First-principles data

crystal  space group  case  method  remark  formation energy from the elements [eV/atom]  measured
NaPbCoH6  F-43m  -  RPA@r2SCAN  -  0.03  -
RuCo4  I4/m, no. 87  -  LDA  doubtful: it includes the strain energy of another functional's geometry  0.11  -
HfPd4Zn  F-43m, no. 216  -  LDA  doubtful: it includes the strain energy of another functional's geometry  -0.38  -
Ir2Se3  R-3m, no. 166  -  r2SCAN+rVV10  -  -0.17  -
CuLaPd  P-62m, no. 189  -  PET-OMat-S (machine-learned potential)  -  -0.54  -
FeAu4Cu3  Pmmm, no. 47  -  PET-OMat-S (machine-learned potential)  -  0.01  -
Rb2KCu3Bi2  R-3m  -  r2SCAN+D3(BJ)  doubtful: it includes the strain energy of another functional's geometry  -0.11  -
Ge13C  Imm2, no. 44  -  r²SCAN  -  0.16  -
Mn2CoPd9  I4/mmm  I4/mmm order with 67% unlike pairs  PBEsol  -  -0.11  -
La2Co3Ga  R-3m, no. 166  -  r²SCAN  -  -0.07  -
LaTeO  Cmce, no. 64  -  r²SCAN  -  -2.64  -
Ga2AlAs3  C222  -  GAM  -  -0.15  -
Sc2Cu2GeSiSb2  P-4m2, no. 115  -  r²SCAN  -  -0.43  -
Fe3Co4Si2  P-3m1  -  HSE06  doubtful  -0.45  -
TaMo2  P63/mmc, no. 194  -  HSE06  -  0.05  -
MgMnNi2N  P4/mmm, no. 123  -  PBEsol  doubtful  -0.26  -
PbMgSSe  R-3m, no. 166  12% unlike-species pairs, R3m ordering  SevenNet-0 (machine-learned potential)  -  -0.89  -
Sn6N6TeS2  P-31m, no. 162  -  AM05  -  0.21  -
LuFeSi  P4/nmm, no. 129  -  GAM  -  -0.41  -
Ba2CoAuN2  Pmmm, no. 47  -  LDA  doubtful: it includes the strain energy of another functional's geometry  -0.58  -
Sn2VS4Te2  Cm, no. 8  -  LDA  doubtful: it includes the strain energy of another functional's geometry  -0.44  -
CoPt2Ni5  I4/mmm, no. 139  -  PBEsol  -  -0.01  -
SnC  Fm-3m, no. 225  -  PET-MAD-S 1.6 (machine-learned potential)  -  1.25  -
Cs2InH5  P4/mmm, no. 123  -  vdW-DF2  -  -0.12  -
Pb2IrO4  I4/mmm, no. 139  -  HSE06  doubtful: it includes the strain energy of another functional's geometry  -0.73  -
Cu2As2O2SSe  P4mm  -  r2SCAN+D3(BJ)  -  -0.40  -
TaV3Ir2Co4  Pmn21, no. 31  -  SevenNet-0 (machine-learned potential)  -  -0.28  -
C6H4INO  P21, no. 4  -  LDA  doubtful: it includes the strain energy of another functional's geometry  0.03  -
GdAu6Si2  P4/mmm  -  PBEsol  -  -0.39  -
CrIr2Zn  P4/mmm  -  MACE-MPA-0 (machine-learned potential)  -  -0.21  -
TiNb4Mo5  P4/mmm  -  LDA  doubtful: it includes the strain energy of another functional's geometry  -0.09  -
Na3PO4  Pnma  -  r²SCAN  -  -2.35  Na3PO4 (tetragonal, P-421c): formation enthalpy -1917 kJ/mol, or -2.484 eV/atom (298 K)